Relaxed structures from a DFT study of a Ga vacancy near the interface of Si3N4 on the polar faces of Al0.25Ga0.75N

They can include metastable forms and reference structures, such as a clean host or a free molecule. Learned potentials proposed many of the starting structures, and made any amorphous part.

A periodic cell (Al20Ga54H21N146Si50, charge +2, net moment 1 μB), relaxed in r2SCAN:
291
Lattice="11.4786 0 0 -0.4415 11.4701 0 -0.3003 -0.2072 23.7841" pbc="T T T"
H 7.249 10.322 0.01
N 10.212 1.16 0.281
N 0.035 6.614 0.539
Al 0.562 1.618 0.572
N 9.165 4.402 0.669
N 6.993 1.973 0.821
N 0.709 3.523 0.799
N 6.076 5.008 0.782
N 2.146 8.866 0.805
N 10.562 9.652 0.772
N 4.261 11.097 0.838
N 3.792 2.652 0.911
N 3.108 5.782 0.933
N 8.297 7.351 0.908
N 5.245 8.036 0.903
N 7.47 10.43 0.991
N 1.628 0.34 1.055
Ga 8.762 2.492 1.163
Al 9.277 10.955 1.221
Ga 10.135 7.845 1.32
Ga 6.52 0.262 1.415
Ga 5.684 3.181 1.402
Ga 2.558 4.093 1.429
Ga 10.937 4.869 1.383
Ga 7.825 5.559 1.442
Al 4.766 6.263 1.441
Ga 1.797 7.035 1.359
Ga 6.993 8.625 1.511
Ga 3.896 9.311 1.497
Al 0.828 10.094 1.476
Ga 3.287 0.854 1.615
N 8.858 2.495 3.207
N 9.247 10.924 3.165
N 10.991 4.813 3.305
N 10.08 7.8 3.275
N 0.845 9.828 3.264
N 6.478 0.196 3.375
N 5.668 3.297 3.365
N 2.626 4.043 3.388
N 7.847 5.509 3.364
N 4.862 6.313 3.365
N 1.778 7.032 3.363
N 6.965 8.594 3.426
N 3.916 9.293 3.423
N 3.313 0.931 3.672
Ga 6.988 1.991 3.927
Al 3.105 5.835 3.928
Ga 10.611 9.632 3.893
Ga 7.428 10.396 3.948
Ga 9.868 1.116 4.003
Ga 9.226 4.275 3.958
Al 6.118 5.046 3.979
Ga -0.01 6.653 3.975
Ga 8.344 7.32 3.971
Al 5.243 8.063 4.011
Al 2.145 8.809 3.969
Ga 3.935 2.787 4.061
Ga 0.925 3.794 4.082
Ga 4.319 11.073 4.106
N 1.985 0.932 4.291
N 1.914 0.585 5.678
N 3.049 5.836 5.849
N 10.59 9.669 5.85
N 10.178 1.225 5.857
N 7.055 1.954 5.89
N 0.828 3.573 5.94
N 9.298 4.3 5.895
N 6.16 5.048 5.857
N 0.01 6.562 5.925
N 8.381 7.365 5.904
N 5.242 8.123 5.888
N 2.23 8.836 5.88
N 7.485 10.457 5.895
N 3.976 2.787 5.972
N 4.449 11.109 6.025
Ga 0.908 10.134 6.436
Al 6.624 0.206 6.548
Ga 0.471 1.749 6.509
Ga 8.813 2.517 6.529
Al 11.004 4.831 6.548
Ga 7.918 5.572 6.507
Ga 4.826 6.321 6.533
Al 1.765 7.092 6.494
Ga 10.159 7.885 6.525
Ga 7.022 8.64 6.51
Al 3.947 9.345 6.544
Ga 3.613 0.992 6.606
Ga 5.755 3.28 6.564
Ga 2.653 4.073 6.586
Ga 9.268 10.888 6.55
N 6.589 0.22 8.438
N 8.809 2.502 8.448
N 11.031 4.795 8.421
N 7.87 5.559 8.433
N 1.763 7.098 8.375
N 6.986 8.632 8.444
N 3.967 9.325 8.419
N 0.901 10.225 8.428
N 3.478 1.009 8.526
N 0.476 1.696 8.461
N 5.687 3.286 8.504
N 2.656 4.013 8.511
N 4.869 6.314 8.481
N 10.151 7.921 8.459
N 9.254 10.921 8.479
Ga 9.238 4.318 9.043
Ga 0 6.612 9.038
Ga 8.358 7.369 9.022
Al 5.264 8.089 9.044
Ga 10.141 1.236 9.103
Ga 7.029 1.996 9.116
Al 3.951 2.766 9.132
Ga 0.88 3.519 9.14
Al 6.151 5.038 9.071
Ga 3.06 5.832 9.115
Ga 2.189 8.87 9.096
Ga 7.471 10.409 9.101
Ga 4.363 11.125 9.082
Al 1.767 0.457 9.153
Ga 10.617 9.705 9.168
N 0.005 6.644 10.95
N 8.369 7.388 10.923
N 5.236 8.086 10.921
N 10.105 1.299 11.038
N 3.937 2.767 11.016
N 9.222 4.314 10.953
N 6.157 5.002 10.955
N 2.989 5.847 11.049
N 7.459 10.414 11.05
N 4.292 11.05 11.008
N 1.713 0.455 11.063
N 7.071 1.981 11.073
N 0.844 3.491 11.123
N 2.198 8.813 11.06
N 10.593 9.76 11.184
Ga 10.992 4.868 11.536
Ga 6.491 0.169 11.609
Al 8.819 2.58 11.584
Ga 7.888 5.627 11.589
Ga 4.81 6.272 11.573
Ga 10.122 7.91 11.606
Ga 7.005 8.598 11.573
Al 3.948 9.267 11.609
Ga 3.497 0.967 11.717
Al 0.385 1.702 11.654
Ga 5.703 3.232 11.658
Al 1.688 7.078 11.681
Ga 2.629 4.059 11.795
Ga 9.159 11.028 11.76
Ga 0.969 10.122 11.866
H 0.261 1.492 13.226
H 3.678 1.11 13.289
N 6.094 0.017 13.433
N 8.954 2.947 13.384
N 10.8 5.205 13.454
N 8.083 5.776 13.498
N 5.015 6.107 13.466
N 1.394 7.159 13.547
N 9.994 7.829 13.496
N 6.978 8.287 13.454
N 4.058 8.694 13.554
N 5.58 3.145 13.746
N 2.952 4.28 13.667
N 9.022 -0.001 13.797
N 1.581 9.84 13.803
H -0.012 4.54 13.883
Si 9.152 4.569 13.936
H 4.262 9.629 13.948
H 6.549 3.403 13.976
Si 8.395 7.422 14.009
Si 5.486 7.621 14.05
Si -0.214 6.847 14.118
Si 4.553 4.66 14.23
H 0.441 2.653 14.3
Si 2.383 8.349 14.316
H 9.324 10.977 14.353
Si 5.619 1.351 14.47
Si 6.96 11.182 14.494
Si 8.839 1.724 14.564
N 0.544 3.392 15.006
Si 2.164 3.903 15.127
Si 0.891 10.607 15.096
N 7.268 1.386 15.16
N 1.52 0.808 15.376
N 10.661 10.649 15.506
N 9.193 4.318 15.603
N 3.357 2.746 15.723
N 8.447 7.86 15.714
N 4.65 0.477 15.777
N 10.091 1.837 15.765
N 5.671 7.658 15.761
N 6.579 10.182 15.802
N -0.401 6.788 15.869
Si 10.608 3.457 16.029
N 4.694 4.842 15.965
N 2.793 8.048 16.008
Si -0.108 0.806 16.118
Si 3.011 1.184 16.15
H 9.024 5.109 16.209
N 1.932 5.257 16.255
Si 7.017 8.588 16.302
Si 9.783 7.577 16.745
N 1.263 10.021 16.739
Si 4.354 7.932 16.755
Si 5.246 10.867 16.781
Si 4.519 3.352 16.859
H 6.403 2.075 16.965
Si 0.478 5.752 17.006
Si 3.421 5.398 17.065
Si -0.391 10.19 17.127
Si 2.487 9.172 17.447
N 4.221 9.58 17.394
N 11.054 4.208 17.476
N 5.672 2.378 17.615
H 6.761 6.049 17.709
N -0.172 0.307 17.84
N 2.568 1.354 17.803
N 10.275 8.912 17.779
N 9.359 6.429 17.94
N 6.803 0.122 18.049
N 4.031 6.706 17.966
N 7.039 8.758 18.019
N 3.466 4.009 18.076
H 1.992 0.621 18.188
H 8.714 2.151 18.396
N 0.568 6.747 18.448
Si 7.886 6.004 18.655
Si 7.316 10.353 18.738
Si 2.645 2.732 18.808
N 9.579 2.207 18.932
Si 10.009 3.892 18.895
Si 5.873 1.274 19.032
Si 10.294 0.679 19.209
N 8.304 4.437 19.212
Si 10.525 6.512 19.223
N 2.07 8.862 19.191
N 8.927 10.663 19.326
Si 10.064 9.298 19.472
Si 6.442 8.124 19.579
Si 4.225 6.281 19.687
N 4.926 -0.061 19.842
Si 1.564 7.285 19.788
N 1.282 3.031 19.875
N 10.884 4.975 19.932
N 3.76 2.299 20.018
N 5.364 4.898 20.071
N 2.515 5.869 20.128
N 7.45 6.87 20.115
N 9.856 7.777 20.163
N 4.838 7.921 20.151
N 6.569 9.754 20.178
N 6.354 2.474 20.274
Si 7.05 4.057 20.299
N 2.077 0.322 20.382
Si 1.091 4.68 20.438
N -0.085 9.893 20.443
Si 1.658 10.063 20.437
Si 3.711 0.734 20.669
Si 4.844 3.357 20.653
Si 4.718 9.732 20.674
N 10.898 0.948 20.93
Si 1.037 1.584 20.893
H -0.456 10.7 20.953
Si 8.65 7.408 21.317
N 0.665 7.395 21.414
H 0.118 8.257 21.366
N 3.071 9.878 21.551
Si 7.189 10.11 21.764
N 8.251 0.33 21.902
H 7.419 0.923 21.986
N 7.288 4.345 22.048
Si 9.691 1.283 22.229
N 0.763 4.866 22.16
N 9.51 6.062 22.224
N 8.167 8.786 22.176
N 10.028 3.078 22.313
N 4.446 3.619 22.324
N 5.463 10.146 22.29
N 3.983 0.92 22.362
H 5.372 6.14 22.431
N 1.454 2.18 22.502
Si -0.192 6.272 22.49
Si 8.902 4.446 22.668
Si 0.263 3.429 22.833
Si 5.709 4.755 22.809
Si 3.976 10.811 22.844
Si 3.397 2.373 22.968
H 10.219 9.405 23.532
H 1.936 8.638 23.568
H 7.94 7.284 23.679
H 4.961 7.888 23.666

A periodic cell (Al20Ga54H21N146Si50, charge -1, net moment 2 μB), relaxed in r2SCAN:
291
Lattice="11.4786 0 0 -0.4415 11.4701 0 -0.3003 -0.2072 23.7841" pbc="T T T"
H 7.26 10.315 0.019
N 10.183 1.202 0.443
N 0.042 6.639 0.537
N 9.17 4.406 0.681
N 6.975 1.976 0.783
N 3.815 2.709 0.836
N 0.752 3.551 0.812
N 6.087 5.02 0.773
N 2.137 8.895 0.788
N 10.543 9.684 0.775
N 4.283 11.079 0.777
N 3.105 5.808 0.928
N 8.303 7.369 0.92
N 5.246 8.039 0.913
N 1.6 0.425 1.01
N 7.459 10.424 1.002
Ga 8.727 2.497 1.262
Ga 10.143 7.873 1.348
Al 9.249 10.969 1.307
Ga 6.524 0.274 1.436
Al 0.36 1.724 1.359
Ga 5.675 3.182 1.412
Ga 10.951 4.879 1.41
Ga 1.796 7.058 1.382
Al 0.823 10.145 1.429
Ga 3.332 0.891 1.476
Ga 2.572 4.106 1.457
Ga 7.835 5.572 1.454
Al 4.761 6.267 1.456
Ga 6.988 8.631 1.549
Ga 3.891 9.324 1.494
N 0.162 1.955 3.157
N 0.827 9.838 3.217
N 9.226 10.938 3.221
N 3.734 1.011 3.332
N 8.751 2.514 3.262
N 10.955 4.881 3.315
N 10.079 7.841 3.297
N 6.533 0.193 3.381
N 5.659 3.326 3.366
N 2.577 4.054 3.403
N 7.821 5.543 3.373
N 4.828 6.319 3.376
N 1.76 7.068 3.373
N 3.905 9.299 3.417
N 6.947 8.608 3.455
Ga 10.11 1.233 3.94
Ga 6.983 2.007 3.944
Ga 9.208 4.28 3.946
Al 3.048 5.814 3.938
Ga 10.593 9.68 3.917
Ga 3.891 2.785 4.023
Ga 0.802 3.519 3.966
Al 6.093 5.056 3.981
Ga -0.03 6.636 3.983
Ga 8.336 7.339 3.979
Al 5.22 8.067 4.017
Al 2.129 8.844 3.986
Ga 7.476 10.426 3.971
Ga 4.358 11.086 4.068
N 10.1 1.228 5.894
N 6.988 1.954 5.915
N 0.779 3.553 5.922
N 9.256 4.299 5.902
N 6.114 5.042 5.867
N 3.007 5.835 5.863
N -0.026 6.563 5.943
N 8.34 7.358 5.919
N 5.198 8.124 5.899
N 2.177 8.838 5.897
N 10.543 9.654 5.877
N 7.433 10.453 5.926
N 1.723 0.467 6.035
N 3.906 2.758 5.95
N 4.386 11.115 6.004
Al 6.558 0.207 6.538
Ga 0.413 1.722 6.522
Ga 8.772 2.495 6.509
Ga 5.677 3.259 6.544
Ga 2.567 4.045 6.534
Al 10.988 4.805 6.516
Ga 7.883 5.557 6.498
Ga 4.779 6.316 6.523
Al 1.726 7.095 6.49
Ga 10.124 7.884 6.522
Ga 6.984 8.642 6.504
Al 3.892 9.357 6.531
Ga 0.852 10.169 6.504
Ga 9.23 10.917 6.537
Ga 3.452 0.958 6.559
N 6.548 0.212 8.444
N 10.995 4.795 8.419
N 7.832 5.553 8.438
N 1.732 7.091 8.385
N 3.928 9.325 8.423
N 0.414 1.711 8.542
N 8.761 2.502 8.458
N 5.64 3.286 8.504
N 2.617 4.005 8.497
N 4.834 6.314 8.485
N 10.109 7.91 8.473
N 6.95 8.624 8.453
N 0.852 10.178 8.53
N 9.22 10.915 8.496
N 3.452 1.006 8.551
Ga 9.206 4.31 9.025
Ga -0.035 6.605 9.022
Ga 8.323 7.36 9.011
Al 5.228 8.089 9.031
Al 1.726 0.454 9.133
Ga 10.097 1.238 9.104
Ga 6.988 1.996 9.093
Al 3.907 2.756 9.109
Ga 0.842 3.514 9.129
Al 6.115 5.033 9.053
Ga 3.024 5.813 9.091
Ga 2.153 8.857 9.108
Ga 7.44 10.406 9.081
Ga 4.317 11.133 9.066
Ga 10.572 9.693 9.179
N 6.134 5.003 10.949
N 8.348 7.382 10.925
N 5.216 8.085 10.921
N 3.909 2.771 11.014
N 9.197 4.312 10.954
N 2.968 5.843 11.043
N -0.015 6.644 10.951
N 7.437 10.408 11.048
N 4.27 11.044 11.012
N 1.699 0.457 11.091
N 10.071 1.295 11.058
N 7.043 1.978 11.07
N 0.821 3.5 11.138
N 2.184 8.803 11.086
N 10.562 9.756 11.212
Ga 10.97 4.868 11.523
Ga 6.471 0.162 11.589
Al 0.359 1.707 11.643
Al 8.79 2.577 11.578
Ga 5.677 3.232 11.632
Ga 7.866 5.621 11.579
Ga 4.786 6.272 11.556
Ga 10.102 7.904 11.6
Ga 6.987 8.596 11.562
Al 3.931 9.265 11.605
Ga 3.486 0.969 11.697
Al 1.671 7.072 11.675
Ga 9.137 11.025 11.749
Ga 2.604 4.06 11.782
Ga 0.948 10.122 11.854
H 0.236 1.515 13.225
H 3.788 1.141 13.291
N 6.09 -0.009 13.42
N 8.938 2.946 13.387
N 10.789 5.203 13.454
N 8.072 5.772 13.499
N 5.004 6.11 13.457
N 9.989 7.819 13.497
N 6.976 8.282 13.452
N 1.391 7.151 13.551
N 4.055 8.692 13.559
N 5.571 3.146 13.727
N 2.947 4.277 13.66
N 9.013 -0.001 13.808
N 1.574 9.833 13.818
H -0.02 4.536 13.869
Si 9.144 4.566 13.933
H 4.26 9.628 13.948
H 6.542 3.39 13.954
Si 8.392 7.416 14.005
Si 5.485 7.619 14.043
Si -0.218 6.842 14.115
Si 4.551 4.656 14.21
H 0.437 2.651 14.289
Si 2.379 8.345 14.315
Si 5.575 1.332 14.426
H 9.314 10.974 14.355
Si 6.949 11.185 14.487
Si 8.824 1.721 14.564
N 0.544 3.385 15.003
N 7.241 1.386 15.136
Si 2.165 3.897 15.119
Si 0.889 10.603 15.108
N 1.515 0.805 15.377
N 10.662 10.646 15.532
N 9.195 4.321 15.602
N 3.361 2.736 15.708
N 8.458 7.858 15.714
N 4.644 0.457 15.768
N 10.083 1.835 15.769
N 5.682 7.655 15.756
N 6.581 10.178 15.792
N 4.702 4.835 15.945
N -0.39 6.792 15.869
Si 10.608 3.455 16.024
N 2.8 8.045 16.008
Si -0.112 0.807 16.134
Si 3.013 1.175 16.143
H 9.04 5.116 16.207
N 1.942 5.252 16.248
Si 7.028 8.589 16.296
Si 9.798 7.584 16.749
Si 4.364 7.928 16.748
Si 4.53 3.343 16.837
N 1.276 10.023 16.752
Si 5.258 10.864 16.777
H 6.41 2.059 16.918
Si 0.491 5.75 17.005
Si 3.436 5.393 17.053
Si -0.374 10.199 17.153
N 4.237 9.575 17.387
N 11.064 4.207 17.466
Si 2.501 9.163 17.451
N 5.688 2.364 17.578
H 6.802 6.045 17.691
N 2.584 1.352 17.791
N 10.291 8.916 17.793
N -0.156 0.316 17.86
N 9.389 6.433 17.941
N 6.843 0.122 18.032
N 4.048 6.7 17.951
N 7.074 8.766 18.01
N 3.485 4.003 18.053
H 2.024 0.617 18.196
N 0.596 6.746 18.441
H 8.736 2.137 18.489
Si 7.918 5.992 18.649
Si 7.359 10.36 18.736
Si 2.662 2.733 18.794
Si 10.049 3.885 18.904
Si 5.906 1.28 19.01
N 9.629 2.204 18.972
N 8.342 4.427 19.195
Si 10.558 6.511 19.226
N 2.097 8.848 19.187
Si 10.348 0.684 19.276
N 8.966 10.67 19.357
Si 10.098 9.295 19.496
Si 6.491 8.125 19.576
Si 4.265 6.277 19.676
N 4.966 -0.059 19.808
N 1.287 3.028 19.821
Si 1.595 7.268 19.795
N 10.917 4.975 19.926
N 3.801 2.304 19.981
N 5.413 4.903 20.018
N 2.555 5.86 20.123
N 7.489 6.861 20.101
N 4.883 7.923 20.126
N 6.389 2.479 20.23
N 9.89 7.77 20.17
N 6.625 9.755 20.173
Si 7.101 4.047 20.299
N 2.128 0.319 20.36
N -0.039 9.89 20.447
Si 1.707 10.063 20.431
Si 1.112 4.656 20.463
Si 4.883 3.371 20.616
Si 3.761 0.742 20.652
Si 4.769 9.74 20.659
Si 1.111 1.595 20.905
N 10.972 0.935 20.991
H -0.399 10.705 20.961
Si 8.687 7.373 21.326
N 0.698 7.37 21.41
H 0.158 8.235 21.373
N 3.125 9.88 21.525
Si 7.247 10.099 21.772
N 8.347 0.29 21.997
N 7.339 4.323 22.036
N 0.77 4.834 22.17
N 9.541 6.031 22.214
N 8.195 8.751 22.165
H 7.545 0.829 22.348
N 4.055 0.939 22.33
N 4.498 3.644 22.272
N 5.516 10.15 22.26
Si 9.787 1.262 22.377
N 1.65 2.283 22.397
N 10.098 3.043 22.363
H 5.461 6.133 22.398
Si -0.165 6.247 22.512
Si 8.951 4.406 22.695
Si 5.756 4.746 22.81
Si 4.036 10.827 22.818
Si 3.411 2.409 22.906
Si 0.36 3.36 22.887
H 10.156 9.44 23.539
H 1.943 8.639 23.555
H 7.945 7.314 23.693
H 4.975 7.885 23.676

A periodic cell (Al20Ga54H21N146Si50, charge +2, net moment 1 μB), relaxed in r2SCAN:
291
Lattice="11.4786 0 0 -0.4415 11.4701 0 -0.3003 -0.2072 23.7841" pbc="T T T"
H 7.315 10.321 0.01
N 10.235 1.205 0.457
N 0.052 6.652 0.533
N 9.188 4.419 0.676
N 7.015 1.996 0.775
N 0.76 3.558 0.826
N 6.101 5.044 0.759
N 2.143 8.921 0.81
N 10.597 9.715 0.798
N 4.318 11.1 0.797
N 3.849 2.712 0.862
N 8.319 7.388 0.905
N 5.256 8.055 0.896
N 3.112 5.817 0.955
N 7.494 10.433 0.997
N 1.711 0.474 1.191
Ga 8.767 2.516 1.224
Ga 10.154 7.884 1.31
Al 9.273 10.985 1.293
Ga 6.57 0.288 1.385
Al 0.383 1.753 1.379
Ga 5.718 3.212 1.362
Ga 2.58 4.109 1.428
Ga 10.958 4.904 1.387
Ga 7.85 5.589 1.424
Al 4.779 6.282 1.431
Ga 1.798 7.065 1.352
Ga 7.001 8.643 1.52
Ga 3.914 9.335 1.469
Al 0.858 10.163 1.467
Ga 3.471 0.931 1.625
N 0.217 1.899 3.208
N 8.775 2.529 3.245
N 9.224 10.945 3.223
N 6.536 0.22 3.348
N 5.669 3.33 3.336
N 10.967 4.884 3.305
N 10.088 7.855 3.278
N 0.835 9.923 3.293
N 2.591 4.022 3.389
N 7.826 5.554 3.353
N 4.832 6.344 3.36
N 1.759 7.088 3.363
N 6.947 8.623 3.433
N 3.895 9.354 3.406
Ga 10.09 1.243 3.912
Ga 7.006 2.026 3.897
Ga 3.927 2.739 3.918
Ga 0.798 3.536 3.928
Ga 9.209 4.298 3.924
Al 6.095 5.074 3.949
Al 3.061 5.815 3.894
Ga 8.331 7.347 3.948
Ga 10.551 9.667 3.899
Ga 7.462 10.432 3.942
Ga 4.333 11.193 3.939
Ga -0.031 6.641 3.962
Al 5.223 8.094 3.994
Al 2.144 8.839 3.968
N 1.769 0.464 4.466
N 1.622 0.42 5.613
N 6.104 5.05 5.838
N 3.008 5.823 5.83
N 10.078 1.223 5.882
N 6.975 1.959 5.879
N 3.885 2.731 5.869
N 0.774 3.567 5.901
N 9.253 4.304 5.886
N -0.029 6.578 5.926
N 8.323 7.36 5.893
N 5.186 8.138 5.876
N 2.172 8.838 5.886
N 10.521 9.654 5.871
N 7.429 10.451 5.901
N 4.357 11.141 5.916
Al 6.581 0.209 6.505
Ga 8.727 2.521 6.502
Ga 5.693 3.286 6.513
Ga 2.569 4.053 6.516
Al 10.968 4.841 6.508
Ga 7.871 5.562 6.487
Ga 4.777 6.325 6.508
Al 1.732 7.056 6.48
Ga 10.082 7.852 6.523
Ga 6.974 8.641 6.496
Al 3.897 9.361 6.511
Ga 0.185 1.928 6.632
Ga 0.765 9.886 6.622
Ga 9.201 10.912 6.552
Ga 3.723 1.037 6.665
N 6.523 0.214 8.406
N 8.752 2.5 8.439
N 10.993 4.788 8.401
N 7.824 5.551 8.418
N 1.728 7.095 8.367
N 6.943 8.626 8.436
N 3.923 9.335 8.394
N 3.419 0.999 8.52
N 0.414 1.698 8.505
N 5.618 3.281 8.465
N 2.613 4 8.467
N 4.827 6.315 8.462
N 10.105 7.912 8.461
N 0.844 10.187 8.502
N 9.205 10.912 8.492
Ga 9.197 4.314 9.03
Ga -0.04 6.603 9.03
Ga 8.309 7.356 9.017
Al 5.225 8.086 9.029
Ga 10.058 1.225 9.13
Ga 6.973 1.997 9.092
Al 3.899 2.781 9.131
Al 6.106 5.034 9.05
Ga 3.026 5.817 9.094
Ga 2.173 8.84 9.132
Ga 7.417 10.403 9.091
Ga 4.328 11.106 9.099
Al 1.706 0.446 9.164
Ga 0.847 3.539 9.154
Ga 10.533 9.686 9.218
N 9.193 4.311 10.944
N 6.124 4.994 10.937
N -0.018 6.639 10.943
N 8.34 7.379 10.917
N 5.205 8.087 10.909
N 3.901 2.759 11.006
N 2.963 5.836 11.031
N 7.423 10.413 11.043
N 4.26 11.048 11.012
N 1.675 0.445 11.06
N 10.065 1.293 11.053
N 7.035 1.981 11.051
N 0.817 3.49 11.127
N 2.179 8.804 11.076
N 10.553 9.752 11.209
Ga 10.961 4.866 11.538
Ga 6.464 0.173 11.608
Al 8.782 2.582 11.584
Ga 5.669 3.227 11.65
Ga 7.856 5.619 11.589
Ga 4.783 6.27 11.564
Ga 10.094 7.892 11.611
Ga 6.979 8.593 11.569
Al 3.929 9.262 11.627
Ga 3.457 0.963 11.724
Al 0.35 1.698 11.659
Al 1.667 7.064 11.683
Ga 2.604 4.057 11.802
Ga 9.121 11.023 11.783
Ga 0.94 10.111 11.885
H 0.243 1.478 13.229
H 3.612 1.093 13.287
N 6.094 0.029 13.432
N 8.942 2.944 13.383
N 6.977 8.282 13.448
N 10.793 5.198 13.453
N 8.073 5.769 13.496
N 5.009 6.11 13.453
N 1.392 7.151 13.546
N 9.99 7.816 13.496
N 4.056 8.695 13.557
N 5.58 3.14 13.732
N 2.956 4.278 13.661
N 9.027 -0.01 13.798
N 1.569 9.831 13.807
H 6.553 3.398 13.943
H -0.018 4.531 13.879
Si 9.146 4.565 13.941
Si 8.392 7.415 14.013
H 4.256 9.626 13.962
Si -0.215 6.84 14.123
Si 5.488 7.619 14.05
Si 4.558 4.66 14.223
H 0.452 2.646 14.305
Si 2.38 8.341 14.322
H 9.327 10.968 14.36
Si 5.635 1.356 14.486
Si 6.962 11.18 14.492
Si 8.851 1.723 14.571
N 0.553 3.394 15
Si 2.175 3.9 15.128
Si 0.895 10.607 15.107
N 7.28 1.383 15.161
N 1.53 0.808 15.378
N 10.668 10.651 15.525
N 9.203 4.316 15.605
N 3.376 2.742 15.711
N 8.461 7.855 15.715
N 4.667 0.474 15.777
N 10.105 1.837 15.766
N 5.687 7.656 15.758
N 6.589 10.176 15.792
N -0.385 6.789 15.869
Si 10.62 3.459 16.032
N 4.712 4.84 15.951
N 2.806 8.045 16.006
Si -0.096 0.807 16.14
Si 3.026 1.182 16.148
H 9.032 5.104 16.217
N 1.952 5.256 16.248
Si 7.034 8.587 16.304
N 1.279 10.017 16.743
Si 4.542 3.349 16.849
Si 9.802 7.581 16.752
Si 4.369 7.929 16.753
Si 5.269 10.864 16.787
H 6.439 2.081 16.952
Si 0.501 5.752 17.008
Si 3.442 5.397 17.06
Si -0.372 10.193 17.146
N 4.241 9.578 17.386
N 11.077 4.207 17.473
Si 2.506 9.168 17.453
N 5.7 2.374 17.598
H 6.804 6.044 17.701
N 2.593 1.353 17.796
N 10.294 8.914 17.792
N -0.146 0.311 17.86
N 9.395 6.429 17.943
N 6.849 0.121 18.04
N 4.054 6.704 17.959
N 7.078 8.766 18.016
N 3.492 4.006 18.062
H 2.026 0.618 18.192
N 0.604 6.748 18.443
H 8.746 2.138 18.497
Si 7.925 5.991 18.653
Si 7.367 10.358 18.742
Si 2.671 2.732 18.8
Si 10.058 3.885 18.91
Si 5.915 1.276 19.022
N 9.64 2.204 18.979
N 8.351 4.426 19.202
Si 10.565 6.51 19.225
N 2.108 8.852 19.191
Si 10.355 0.681 19.268
N 8.974 10.668 19.363
Si 10.107 9.294 19.495
Si 6.496 8.122 19.579
Si 4.269 6.278 19.682
N 4.977 -0.068 19.825
N 1.303 3.025 19.844
Si 1.605 7.27 19.791
N 10.929 4.976 19.936
N 3.807 2.301 19.992
N 5.418 4.901 20.042
N 2.56 5.86 20.13
N 7.496 6.862 20.109
N 4.889 7.923 20.137
N 9.9 7.77 20.172
N 6.633 9.753 20.183
N 6.397 2.473 20.25
Si 7.105 4.044 20.296
N 2.138 0.315 20.373
Si 1.713 10.059 20.436
Si 1.127 4.659 20.464
N -0.032 9.887 20.454
Si 4.89 3.365 20.628
Si 3.769 0.739 20.654
Si 4.777 9.731 20.667
Si 1.122 1.59 20.91
N 10.983 0.935 20.994
H -0.394 10.703 20.962
Si 8.695 7.378 21.322
N 0.709 7.374 21.415
H 0.162 8.236 21.371
N 3.13 9.873 21.546
Si 7.262 10.095 21.774
N 8.365 0.287 22.015
N 7.345 4.33 22.038
N 0.784 4.83 22.182
N 9.552 6.035 22.219
N 8.211 8.751 22.186
H 7.552 0.849 22.296
N 4.061 0.936 22.341
Si 9.805 1.263 22.35
N 4.499 3.64 22.292
N 5.529 10.146 22.28
N 1.644 2.255 22.433
N 10.103 3.042 22.374
H 5.451 6.154 22.395
Si -0.156 6.247 22.488
Si 8.958 4.415 22.678
Si 5.76 4.764 22.782
Si 4.044 10.829 22.812
Si 3.418 2.395 22.914
Si 0.36 3.357 22.887
H 1.916 8.683 23.572
H 10.239 9.478 23.558
H 7.959 7.345 23.677
H 4.984 7.908 23.658
